Calculations on AgLa2NRu in P4/mmm, #123 with r²SCAN yield an absorption of a small sphere in water (400 to 700 nm) of 24 μm²/μm³ and an absorption of a small sphere in water (700 to 1350 nm) of 5.7 μm²/μm³. With r²SCAN, we obtain for Hf3NTi in Pm-3m, #221 an absorption of a small sphere in water (400 to 700 nm) of 16 μm²/μm³ and an absorption of a small sphere in water (700 to 1350 nm) of 5.6 μm²/μm³. With r2SCAN+rVV10, we obtain for BaCuS3 in P21, #4 an absorption of a small sphere in water (400 to 700 nm) of 6.8 μm²/μm³ and an absorption of a small sphere in water (700 to 1350 nm) of 10 μm²/μm³. Calculations on AgAlLaMg in F-43m, #216 with r²SCAN yield an absorption of a small sphere in water (400 to 700 nm) of 14 μm²/μm³ and an absorption of a small sphere in water (700 to 1350 nm) of 5.3 μm²/μm³. With r²SCAN, we obtain for CuPd4Si3Sr2 in P-4m2, #115 an absorption of a small sphere in water (400 to 700 nm) of 31 μm²/μm³ and an absorption of a small sphere in water (700 to 1350 nm) of 5.6 μm²/μm³. With r²SCAN, we obtain for CuV9 in Cmmm, #65 an absorption of a small sphere in water (400 to 700 nm) of 12 μm²/μm³ and an absorption of a small sphere in water (700 to 1350 nm) of 5.1 μm²/μm³. With r²SCAN, we obtain for La3Mg2Ag3In in Amm2 an absorption of a small sphere in water (400 to 700 nm) of 23 μm²/μm³ and an absorption of a small sphere in water (700 to 1350 nm) of 5.6 μm²/μm³. With r²SCAN, we obtain for LaPdIn4 in Cmcm an absorption of a small sphere in water (400 to 700 nm) of 16 μm²/μm³ and an absorption of a small sphere in water (700 to 1350 nm) of 3.9 μm²/μm³. Calculations on Ca2La3 in R-3m with r²SCAN yield an absorption of a small sphere in water (400 to 700 nm) of 24 μm²/μm³ and an absorption of a small sphere in water (700 to 1350 nm) of 4.6 μm²/μm³. With r²SCAN, we obtain for GePd3 in Cmcm, #63 an absorption of a small sphere in water (400 to 700 nm) of 22 μm²/μm³ and an absorption of a small sphere in water (700 to 1350 nm) of 5.2 μm²/μm³. With r²SCAN, we obtain for AlCuPdSr in R3m, #160 an absorption of a small sphere in water (400 to 700 nm) of 39 μm²/μm³ and an absorption of a small sphere in water (700 to 1350 nm) of 4.1 μm²/μm³. Calculations on InN2SnTi4 in P-6m2, #187 with r²SCAN yield an absorption of a small sphere in water (400 to 700 nm) of 15 μm²/μm³ and an absorption of a small sphere in water (700 to 1350 nm) of 5.7 μm²/μm³. With r²SCAN, we obtain for Ag2InSc in Fm-3m, #225 an absorption of a small sphere in water (400 to 700 nm) of 16 μm²/μm³ and an absorption of a small sphere in water (700 to 1350 nm) of 5.8 μm²/μm³. With r²SCAN, we obtain for Fe4GaIr in P4/mmm, #123 an absorption of a small sphere in water (400 to 700 nm) of 13 μm²/μm³ and an absorption of a small sphere in water (700 to 1350 nm) of 4.7 μm²/μm³. With r²SCAN, we obtain for Pt2ScZr3 in Pmc21, #26 an absorption of a small sphere in water (400 to 700 nm) of 14 μm²/μm³ and an absorption of a small sphere in water (700 to 1350 nm) of 4.8 μm²/μm³. Calculations on CaPt2 in P63/mmc, #194 with r²SCAN yield an absorption of a small sphere in water (400 to 700 nm) of 17 μm²/μm³ and an absorption of a small sphere in water (700 to 1350 nm) of 4.4 μm²/μm³.